Crystal & Symmetry & System & Functional & Remark & Result \\
\hline
bismuth sulfide bromide & P2_1/m & (100)-plane biaxial strain: +1.6%, cell clamped out of plane & MACE-MPA-0+D3(BJ) (machine-learned potential) & - & elastic strain energy 3.026 meV atom⁻¹; average of the two in-plane principal stresses (tension taken as positive) 0.961 GPa \\
Ca3PbF8 & Pm-3m & -0.8% biaxial strain parallel to (001) & DFT (PBEsol) & - & elastic strain energy 0.937 meV atom⁻¹; average of the two in-plane principal stresses (tension taken as positive) -1.329 GPa \\
cubic diamond (carbon) & - & +1.5% shear, axes [110] and [001] & DFT (PBEsol) & - & elastic strain energy 2.259 meV atom⁻¹; σ_shear 8.588 GPa \\
Hf2SnSSe5 & Cm & +1% uniaxial strain along [010] & PET-OMat-S+D3(BJ) (machine-learned potential) & - & elastic strain energy 0.705 meV atom⁻¹; σ_uniaxial (tensile > 0) 0.916 GPa \\
BiSbSeTe2 & P2/m & +1.5% uniaxial strain parallel to [010] & PET-OMAD-S+D3(BJ) (machine-learned potential) & - & elastic strain energy 0.715 meV atom⁻¹; σ_uniaxial (tensile > 0) 0.507 GPa \\
DyIrSi3 & I4mm & -2% uniaxial strain parallel to [100] & PET-OMat-S (machine-learned potential) & - & elastic strain energy 2.372 meV atom⁻¹; σ_uniaxial (tensile > 0) -2.005 GPa \\
Pt5Au & P4/mmm & -1.2% biaxial strain parallel to (001) & DFT (PBEsol) & doubtful & elastic strain energy 2.886 meV atom⁻¹ \\
ordered Mg0.5Zn0.5Te & P-4m2 & +1.5% biaxial strain parallel to (100) & DFT (r2SCAN) & - & elastic strain energy 3.480 meV atom⁻¹; average of the two in-plane principal stresses (tension taken as positive) 1.212 GPa \\